{"formula": "calcium copper silicide CaCuSi", "sg": "P-62m", "xc": "SevenNet-0 (machine-learned potential)", "lowest optical-branch frequency at the BZ center (negative for an imaginary mode) [cm-1]": 82.54}
{"formula": "ordered Mg0.5Zn0.5O", "sg": "Cmmm", "case": "+0.8% equibiaxial strain in (001)", "xc": "PBE", "lowest optical-branch frequency at the BZ center (negative for an imaginary mode) [cm-1]": 73.52}
{"formula": "FeSbAs", "sg": "Pmn21", "case": "+1% biaxial strain in the (001) plane", "xc": "PBE", "lowest optical-branch frequency at the BZ center (negative for an imaginary mode) [cm-1]": 88.56}
{"formula": "Y-Pt-Sn compound YPtSn", "sg": "F-43m", "xc": "PBEsol", "lowest optical-branch frequency at the BZ center (negative for an imaginary mode) [cm-1]": 111.9}
{"formula": "lanthanum copper hafnium sulfide La2CuHfS6", "sg": "Fm-3m", "xc": "SevenNet-0 (machine-learned potential)", "lowest optical-branch frequency at the BZ center (negative for an imaginary mode) [cm-1]": -163.1}
{"formula": "ordered Mg0.5Cd0.5Te", "sg": "P4/mmm", "case": "-1.5% [001] uniaxial strain", "xc": "LDA", "lowest optical-branch frequency at the BZ center (negative for an imaginary mode) [cm-1]": 23.44}
{"formula": "HfTi2TaSi4", "sg": "Pmmm", "xc": "PET-OMAD-S (machine-learned potential)", "lowest optical-branch frequency at the BZ center (negative for an imaginary mode) [cm-1]": -48.20}
{"formula": "potassium cadmium iodide KCdI3", "sg": "Pm-3m", "case": "at 4 GPa", "xc": "PBEsol", "lowest optical-branch frequency at the BZ center (negative for an imaginary mode) [cm-1]": -30.32}
{"formula": "HfO2 (hafnium(IV) oxide)", "sg": "P4_2/nmc", "case": "at 12 GPa", "xc": "PET-OMat-S+D3(BJ) (machine-learned potential)", "lowest optical-branch frequency at the BZ center (negative for an imaginary mode) [cm-1]": 118.9}
{"formula": "gallium aluminum antimonide Ga2AlSb3", "sg": "P3m1", "case": "+2% equibiaxial strain in (10-10)", "xc": "PET-MAD-S 1.6 (machine-learned potential)", "lowest optical-branch frequency at the BZ center (negative for an imaginary mode) [cm-1]": 30.78}
{"formula": "Mo-Os-Al compound MoOs2Al", "sg": "Fm-3m", "xc": "LDA", "lowest optical-branch frequency at the BZ center (negative for an imaginary mode) [cm-1]": 181.1}
{"formula": "rock-salt LiCl", "sg": "Fm-3m", "case": "-2% biaxial strain in the (001) plane", "xc": "r2SCAN", "remark": "doubtful", "lowest optical-branch frequency at the BZ center (negative for an imaginary mode) [cm-1]": -151.1}
{"formula": "tungsten titanium vanadium selenide W2TiVSe8", "sg": "Cmm2", "xc": "PET-OMAD-S (machine-learned potential)", "lowest optical-branch frequency at the BZ center (negative for an imaginary mode) [cm-1]": 27.21}
{"formula": "zinc-blende Si0.5Ge0.5", "case": "+2.4% equibiaxial strain in (110)", "xc": "LDA", "lowest optical-branch frequency at the BZ center (negative for an imaginary mode) [cm-1]": 393.8}
{"formula": "B27 titanium monosilicide", "case": "ε = +3% along [001], all other strain components zero", "xc": "PBE", "lowest optical-branch frequency at the BZ center (negative for an imaginary mode) [cm-1]": 156.4}
{"formula": "copper aluminum gallium oxide Cu2AlGaO4", "sg": "P-3m1", "xc": "PBE", "lowest optical-branch frequency at the BZ center (negative for an imaginary mode) [cm-1]": 61.00, "direction-averaged optical dielectric constant": 5.643, "zero-frequency electronic refractive index (directional average)": 2.375}